| Compound | Space group | System | Method | Result |
|---|---|---|---|---|
| Cs<sub>2</sub>HgGeCl<sub>6</sub> | Amm2 | uniaxial [001] strain of +1.5%, laterally clamped | PET-OMAD-S (machine-learned potential) | E(ε) − E(0) 0.636 meV per atom; axial stress under uniaxial loading (tensile positive) 0.439 GPa |
| spinel HgCr<sub>2</sub>S<sub>4</sub> | - | [110] axis strained uniaxially by -3% | PET-OMat-S (machine-learned potential) | E(ε) − E(0) 4.861 meV per atom; axial stress under uniaxial loading (tensile positive) -2.592 GPa |
| GaTe | - | freestanding sheet, +0.75% in-plane biaxial strain | PET-OMat-S (machine-learned potential) | E(ε) − E(0) 0.890 meV per atom; average in-plane stress σ<sub>2D</sub> (+ tensile, − compressive) 0.502 N/m |
| WMoN2 | P3m1 | -4.5% biaxial strain in the (0001) plane | PET-MAD-S 1.6 (machine-learned potential) | E(ε) − E(0) 31.11 meV per atom; avg. in-plane stress (+ = tension) -10.88 GPa |
| TeSe | P3221 | -0.8% biaxial strain in the (0001) plane | PBE+D3(BJ) | E(ε) − E(0) 0.518 meV per atom; avg. in-plane stress (+ = tension) -0.342 GPa |
| Mo<sub>2</sub>SeTe<sub>3</sub> | - | freestanding sheet, uniaxial strain ε<sub>yy</sub> = +0.5%, y in-plane and ⊥ shortest lattice vector | PBEsol | E(ε) − E(0) 0.188 meV per atom; uniaxial stress (tension positive) 0.454 N/m |
| WMoS<sub>3</sub>Se | P3m1 | biaxial ε<sub>∥</sub> = -3%, (0001) plane | PBE+D3(BJ) | E(ε) − E(0) 29.52 meV per atom; avg. in-plane stress (+ = tension) -9.264 GPa |
| ThCr2Si2-type PrCo2Si2 | I4/mmm | +1.6% biaxial strain in the (001) plane | CHGNet 0.3.0 (machine-learned potential) | E(ε) − E(0) 2.954 meV per atom; avg. in-plane stress (+ = tension) 1.785 GPa |
| 2H-WSe<sub>2</sub> | - | (0001) biaxial strain, ε<sub>∥</sub> = +3%, ε<sub>⊥</sub> = 0 | MACE-MPA-0+D3(BJ) (machine-learned potential) | E(ε) − E(0) 24.23 meV per atom; avg. in-plane stress (+ = tension) 5.939 GPa |
| KLaO<sub>2</sub> | R-3m | (10-10) biaxial strain, ε<sub>∥</sub> = +3.6%, ε<sub>⊥</sub> = 0 | PET-OMat-S+D3(BJ) (machine-learned potential) | E(ε) − E(0) 21.44 meV per atom; avg. in-plane stress (+ = tension) 4.791 GPa |
| monoclinic HfO<sub>2</sub> | - | [010] axis strained uniaxially by -2% | PET-OMAD-S (machine-learned potential) | E(ε) − E(0) 3.415 meV per atom; axial stress under uniaxial loading (tensile positive) -4.642 GPa |
| rock-salt TiN | - | biaxial ε<sub>∥</sub> = -1%, (110) plane | GFN1-xTB (tight binding) | E(ε) − E(0) 2.068 meV per atom; avg. in-plane stress (+ = tension) -3.972 GPa |
| SnGeO2 | P4/nmm | +3% biaxial strain in the (001) plane | r²SCAN+rVV10 | E(ε) − E(0) 17.56 meV per atom; avg. in-plane stress (+ = tension) 6.024 GPa |
| Al2AsSb | P-4m2 | +3% biaxial strain in the (001) plane | LAK | E(ε) − E(0) 15.13 meV per atom; avg. in-plane stress (+ = tension) 2.880 GPa |
| W<sub>3</sub>MoO<sub>12</sub> | P4/mmm | [100] axis strained uniaxially by -2% | PBEsol | E(ε) − E(0) 11.82 meV per atom; axial stress under uniaxial loading (tensile positive) -13.80 GPa |
| GeSiN<sub>2</sub> | R3m | biaxial ε<sub>∥</sub> = +1%, (0001) plane | PBE+D3(BJ) | E(ε) − E(0) 3.424 meV per atom; avg. in-plane stress (+ = tension) 4.083 GPa |
| Li<sub>4</sub>TiO<sub>4</sub> | Cmcm | uniaxial [001] strain of +1%, laterally clamped | rigid-ion Morse (force field) | E(ε) − E(0) 0.589 meV per atom; axial stress under uniaxial loading (tensile positive) 1.859 GPa |
| Al2PAs | P-4m2 | -2.4% biaxial strain in the (001) plane | GFN1-xTB (tight binding) | E(ε) − E(0) 7.772 meV per atom; avg. in-plane stress (+ = tension) -2.490 GPa |
| In<sub>3</sub>GaSe<sub>3</sub>S | P3m1 | [1-100], [0001] shear strain component = +2.25% | PBE+D3(BJ) | E(ε) − E(0) 0.445 meV per atom; τ 0.228 GPa |
| Al5PAs2Sb2 | Cm | +1.2% uniaxial strain along [001] | PBE | E(ε) − E(0) 1.243 meV per atom; axial stress under uniaxial loading (tensile positive) 1.313 GPa |
| Fe<sub>4</sub>Co<sub>3</sub>Pd | Im-3m | [001], [110] shear strain component = +1.2% | EAM (force field) | E(ε) − E(0) 0.630 meV per atom; τ 1.424 GPa |
| PtSSe | C2/m | biaxial ε<sub>∥</sub> = -2.4%, (001) plane | LDA | E(ε) − E(0) 15.43 meV per atom; avg. in-plane stress (+ = tension) -6.084 GPa |
| rock-salt GaN | Fm-3m | biaxial ε<sub>∥</sub> = -1.5%, (001) plane | PBE | E(ε) − E(0) 4.715 meV per atom; avg. in-plane stress (+ = tension) -5.261 GPa |
| Cu<sub>2</sub>FeGeS<sub>4</sub> | Fmm2 | [010], [001] shear strain component = +4.5% | SevenNet-l3i5 (machine-learned potential) | E(ε) − E(0) 3.748 meV per atom; τ 1.429 GPa |
| Sc2GaN3 | C2/m | -2% uniaxial strain along [100] | PET-MAD-S 1.6 (machine-learned potential) | E(ε) − E(0) 5.274 meV per atom; axial stress under uniaxial loading (tensile positive) -7.960 GPa |
| Al<sub>3</sub>AsSb<sub>2</sub> | P3m1 | [0001], [1-100] shear strain component = +1.5% | r²SCAN+rVV10 | E(ε) − E(0) 0.596 meV per atom; τ 0.470 GPa |
| Li2MnNbO4 | Imma | -0.75% biaxial strain in the (010) plane | MACE-MPA-0 (machine-learned potential) | E(ε) − E(0) 0.704 meV per atom; avg. in-plane stress (+ = tension) -1.435 GPa |
| BaSrTi<sub>2</sub>O<sub>6</sub> | Amm2 | biaxial ε<sub>∥</sub> = +1.5%, (001) plane | PBE | E(ε) − E(0) 3.678 meV per atom; avg. in-plane stress (+ = tension) 3.280 GPa |
| YLu<sub>2</sub>ScO<sub>6</sub> | R3 | biaxial ε<sub>∥</sub> = +0.5%, (11-20) plane | PBEsol | E(ε) − E(0) 0.403 meV per atom; avg. in-plane stress (+ = tension) 1.178 GPa |
| Cu2O | Pn-3m | +1.5% uniaxial strain along [110] | PBE | E(ε) − E(0) 0.247 meV per atom; axial stress under uniaxial loading (tensile positive) 0.322 GPa |
| BaSrZr<sub>2</sub>O<sub>6</sub> | Amm2 | [010] axis strained uniaxially by -0.75% | PBEsol | E(ε) − E(0) 0.628 meV per atom; axial stress under uniaxial loading (tensile positive) -1.691 GPa |
| FeCoNi<sub>2</sub> | Pmm2 | biaxial ε<sub>∥</sub> = -1%, (001) plane | MEAM (force field) | E(ε) − E(0) 2.082 meV per atom; avg. in-plane stress (+ = tension) -3.005 GPa |